Simulation summary

Within PET-OMat-S (machine-learned potential), Cu2TiHfGe2 (I4mm) is found to have a c44 of 57.96 GPa. Within PET-OMat-S (machine-learned potential), VTaN (P4/nmm) is found to have a c44 of 99.05 GPa. NiCoFe (P3m1) was studied in SevenNet-0 (machine-learned potential), where its c44 equals 21.62 GPa. Within Stillinger-Weber (force field), Hg6Cd2SeSTe6 (R3m) is found to have a c44 of 15.76 GPa, a maximum zone-centre phonon frequency ω_max of the modelled cell of 321.7 cm⁻¹, a mixing enthalpy with respect to R3m CdHg3SeTe3 and R3m CdHg3STe3 of 0.726 meV atom⁻¹, a Hill-averaged Poisson ratio of 0.333, a speed of sound (longitudinal, polycrystalline) of 3.024 km/s and a vt (polycrystal) of 1.512 km/s. Within MACE-MPA-0 (machine-learned potential), Al4PAsSb2 (R3m) is found to have a c44 of 25.89 GPa, a Hill-averaged Poisson ratio of 0.311, an empirically estimated Vickers hardness of 4.290 GPa, a speed of sound (longitudinal, polycrystalline) of 5.278 km/s, a vt (polycrystal) of 2.764 km/s and a Debye characteristic temperature from elastic data of 312.6 K. SnPbSSe (R3m) was studied in DFT-PBEsol, where its c44 equals 51.23 GPa, its Hill-averaged Poisson ratio equals 0.264, its speed of sound (longitudinal, polycrystalline) equals 3.789 km/s, its vt (polycrystal) equals 2.147 km/s and its Debye characteristic temperature from elastic data equals 240.3 K. Within SevenNet-l3i5 (machine-learned potential), NiCo2Fe (P4/mmm) is found to have a c44 of 160.3 GPa. Within PET-OMAD-S (machine-learned potential), NbSiC2 (R3m) is found to have a c44 of 47.89 GPa. Al4CuRh (I422) was studied in PET-MAD-S 1.6 (machine-learned potential), where its c44 equals 20.73 GPa and its Hill-averaged Poisson ratio equals 0.423. Within PET-OMat-S (machine-learned potential), Li4SSe (R-3m) is found to have a c44 of 27.19 GPa, a Hill-averaged Poisson ratio of 0.208, a speed of sound (longitudinal, polycrystalline) of 5.686 km/s, a vt (polycrystal) of 3.451 km/s and a Debye characteristic temperature from elastic data of 444.4 K. LaGeSi (I-4m2) was studied in SevenNet-l3i5 (machine-learned potential), where its c44 equals 15.26 GPa. Within MACE-MPA-0 (machine-learned potential), CuCs3O (P63/mmc) is found to have a c44 of 4.80 GPa, a maximum zone-centre phonon frequency ω_max of the modelled cell of 262.2 cm⁻¹, a Hill-averaged Poisson ratio of 0.266, a speed of sound (longitudinal, polycrystalline) of 2.229 km/s, a vt (polycrystal) of 1.259 km/s and a Debye characteristic temperature from elastic data of 122.4 K.